{"formula": "half-Heusler MgNiSb", "sg": "F-43m", "xc": "PBEsol", "remark": "not checked against measurements", "SF, summed over both spins [Å⁻²]": 29.7, "average carrier speed at the Fermi level [×10⁵ m/s]": 7.37, "density of states at the Fermi level [states/(eV atom)]": 0.475}
{"formula": "cuprostibite (dicopper antimonide)", "xc": "r2SCAN+SOC", "remark": "not checked against measurements", "SF, summed over both spins [Å⁻²]": 25.4, "average carrier speed at the Fermi level [×10⁵ m/s]": 9.98, "density of states at the Fermi level [states/(eV atom)]": 0.269}
{"formula": "L12 MgAg3", "sg": "Pm-3m, #221", "xc": "r2SCAN+SOC", "remark": "not checked against measurements", "SF, summed over both spins [Å⁻²]": 35.4, "average carrier speed at the Fermi level [×10⁵ m/s]": 14.0, "density of states at the Fermi level [states/(eV atom)]": 0.278}
{"formula": "CaCu5", "sg": "P6/mmm, #191", "xc": "r2SCAN+SOC", "remark": "not checked against measurements", "SF, summed over both spins [Å⁻²]": 31.5, "average carrier speed at the Fermi level [×10⁵ m/s]": 8.45, "density of states at the Fermi level [states/(eV atom)]": 0.366}
{"formula": "C15 Al2Ca", "sg": "Fd-3m", "xc": "RPBE", "remark": "not checked against measurements", "SF, summed over both spins [Å⁻²]": 26.4, "average carrier speed at the Fermi level [×10⁵ m/s]": 8.24, "density of states at the Fermi level [states/(eV atom)]": 0.452}
{"formula": "Zr2Al", "sg": "I4/mcm, #140", "xc": "RPBE", "remark": "not checked against measurements", "SF, summed over both spins [Å⁻²]": 24.5, "average carrier speed at the Fermi level [×10⁵ m/s]": 3.32, "density of states at the Fermi level [states/(eV atom)]": 1.08}
{"formula": "ScNi2Ga", "sg": "Fm-3m, #225", "xc": "LAK", "remark": "not checked against measurements", "SF, summed over both spins [Å⁻²]": 34.8, "average carrier speed at the Fermi level [×10⁵ m/s]": 4.94, "density of states at the Fermi level [states/(eV atom)]": 0.598}
{"formula": "Ca2MgPd2", "sg": "Immm, #71", "xc": "r2SCAN+SOC", "remark": "not checked against measurements", "SF, summed over both spins [Å⁻²]": 21.3, "average carrier speed at the Fermi level [×10⁵ m/s]": 7.66, "density of states at the Fermi level [states/(eV atom)]": 0.416}
{"formula": "L12 Al3Lu", "sg": "Pm-3m, #221", "xc": "PBEsol", "remark": "not checked against measurements", "SF, summed over both spins [Å⁻²]": 24.3, "average carrier speed at the Fermi level [×10⁵ m/s]": 9.58, "density of states at the Fermi level [states/(eV atom)]": 0.324}
{"formula": "D022 HfGa3", "sg": "I4/mmm, #139", "xc": "TASK", "remark": "not checked against measurements", "SF, summed over both spins [Å⁻²]": 20.4, "average carrier speed at the Fermi level [×10⁵ m/s]": 10.3, "density of states at the Fermi level [states/(eV atom)]": 0.219}
{"formula": "ZrCo3B2", "sg": "P6/mmm, #191", "xc": "RPBE", "remark": "not checked against measurements; the lattice has imaginary phonons at 295 K in one or more functionals", "SF, summed over both spins [Å⁻²]": 30.1, "average carrier speed at the Fermi level [×10⁵ m/s]": 4.13, "density of states at the Fermi level [states/(eV atom)]": 0.613}
{"formula": "CrB-type niobium monoboride", "xc": "RPBE", "remark": "not checked against measurements", "SF, summed over both spins [Å⁻²]": 21.2, "average carrier speed at the Fermi level [×10⁵ m/s]": 6.53, "density of states at the Fermi level [states/(eV atom)]": 0.248}
{"formula": "YMgCu4", "sg": "F-43m, #216", "xc": "LAK", "remark": "not checked against measurements", "SF, summed over both spins [Å⁻²]": 23.0, "average carrier speed at the Fermi level [×10⁵ m/s]": 5.77, "density of states at the Fermi level [states/(eV atom)]": 0.400}
{"formula": "LuRu", "sg": "Pm-3m, #221", "xc": "r2SCAN+SOC", "remark": "not checked against measurements", "SF, summed over both spins [Å⁻²]": 43.5, "average carrier speed at the Fermi level [×10⁵ m/s]": 7.52, "density of states at the Fermi level [states/(eV atom)]": 0.803}
{"formula": "LuPdIn", "sg": "P-62m, #189", "xc": "RPBE", "remark": "not checked against measurements", "SF, summed over both spins [Å⁻²]": 19.8, "average carrier speed at the Fermi level [×10⁵ m/s]": 4.88, "density of states at the Fermi level [states/(eV atom)]": 0.749}
{"formula": "TiNi2Cu", "sg": "Pmmn", "case": "with the a axis shorter than b", "xc": "TASK", "remark": "not checked against measurements", "SF, summed over both spins [Å⁻²]": 25.9, "average carrier speed at the Fermi level [×10⁵ m/s]": 4.58, "density of states at the Fermi level [states/(eV atom)]": 0.463}
{"formula": "HfRuP", "sg": "P-62m, #189", "xc": "r2SCAN+SOC", "remark": "not checked against measurements; the lattice has imaginary phonons at 295 K in one or more functionals", "SF, summed over both spins [Å⁻²]": 18.5, "average carrier speed at the Fermi level [×10⁵ m/s]": 2.99, "density of states at the Fermi level [states/(eV atom)]": 0.719}
{"formula": "CaPt5", "sg": "P6/mmm, #191", "xc": "TASK", "remark": "not checked against measurements", "SF, summed over both spins [Å⁻²]": 25.7, "average carrier speed at the Fermi level [×10⁵ m/s]": 6.54, "density of states at the Fermi level [states/(eV atom)]": 0.480}
{"formula": "Cu3Au-type Mg3In", "xc": "r2SCAN+SOC", "remark": "not checked against measurements", "SF, summed over both spins [Å⁻²]": 31.1, "average carrier speed at the Fermi level [×10⁵ m/s]": 11.9, "density of states at the Fermi level [states/(eV atom)]": 0.376}
{"formula": "RhSi", "sg": "Pnma", "xc": "RPBE", "remark": "not checked against measurements", "SF, summed over both spins [Å⁻²]": 10.3, "average carrier speed at the Fermi level [×10⁵ m/s]": 3.35, "density of states at the Fermi level [states/(eV atom)]": 0.301}
{"formula": "A15 Mo3Sn", "xc": "PBEsol", "remark": "not checked against measurements", "SF, summed over both spins [Å⁻²]": 31.3, "average carrier speed at the Fermi level [×10⁵ m/s]": 5.58, "density of states at the Fermi level [states/(eV atom)]": 0.580}
{"formula": "γ2′-AuCd", "xc": "HSE06", "remark": "not checked against measurements", "SF, summed over both spins [Å⁻²]": 32.4, "average carrier speed at the Fermi level [×10⁵ m/s]": 16.9, "density of states at the Fermi level [states/(eV atom)]": 0.229}
{"formula": "Heusler MgNi2In", "xc": "HSE06", "remark": "not checked against measurements; this method has a lower state, which isn't used", "SF, summed over both spins [Å⁻²]": 40.2, "average carrier speed at the Fermi level [×10⁵ m/s]": 9.27, "density of states at the Fermi level [states/(eV atom)]": 0.396}
{"formula": "L12 ZrIr3", "sg": "Pm-3m", "xc": "r2SCAN+SOC", "remark": "not checked against measurements", "SF, summed over both spins [Å⁻²]": 34.6, "average carrier speed at the Fermi level [×10⁵ m/s]": 5.72, "density of states at the Fermi level [states/(eV atom)]": 0.659}
{"formula": "gamma-TiAl", "sg": "P4/mmm", "xc": "HSE06", "remark": "not checked against measurements", "SF, summed over both spins [Å⁻²]": 31.7, "average carrier speed at the Fermi level [×10⁵ m/s]": 5.88, "density of states at the Fermi level [states/(eV atom)]": 0.569}
{"formula": "half-Heusler MgPtSb", "xc": "PBEsol", "remark": "not checked against measurements", "SF, summed over both spins [Å⁻²]": 26.7, "average carrier speed at the Fermi level [×10⁵ m/s]": 8.81, "density of states at the Fermi level [states/(eV atom)]": 0.420}
{"formula": "L21 Ni2TaAl", "xc": "HSE06", "remark": "not checked against measurements; the lattice has imaginary phonons at 295 K in one or more functionals", "SF, summed over both spins [Å⁻²]": 23.2, "average carrier speed at the Fermi level [×10⁵ m/s]": 5.75, "density of states at the Fermi level [states/(eV atom)]": 0.337}
{"formula": "Ta3Be2", "sg": "P4/mbm, #127", "xc": "LAK", "remark": "not checked against measurements", "SF, summed over both spins [Å⁻²]": 32.3, "average carrier speed at the Fermi level [×10⁵ m/s]": 4.72, "density of states at the Fermi level [states/(eV atom)]": 0.650}
{"formula": "tantalum monoboride", "sg": "Cmcm, #63", "xc": "PBEsol", "remark": "not checked against measurements", "SF, summed over both spins [Å⁻²]": 21.6, "average carrier speed at the Fermi level [×10⁵ m/s]": 7.57, "density of states at the Fermi level [states/(eV atom)]": 0.208}
{"formula": "ZrSi2", "sg": "Cmcm", "xc": "RPBE", "remark": "not checked against measurements", "SF, summed over both spins [Å⁻²]": 12.7, "average carrier speed at the Fermi level [×10⁵ m/s]": 6.32, "density of states at the Fermi level [states/(eV atom)]": 0.230}
{"formula": "dinickel boride", "sg": "I4/mcm, #140", "xc": "HSE06", "remark": "not checked against measurements; this method has a lower state, which isn't used", "SF, summed over both spins [Å⁻²]": 39.5, "average carrier speed at the Fermi level [×10⁵ m/s]": 5.88, "density of states at the Fermi level [states/(eV atom)]": 0.385}
{"formula": "RhTe", "sg": "P63/mmc", "xc": "TASK", "remark": "not checked against measurements", "SF, summed over both spins [Å⁻²]": 29.5, "average carrier speed at the Fermi level [×10⁵ m/s]": 7.24, "density of states at the Fermi level [states/(eV atom)]": 0.561}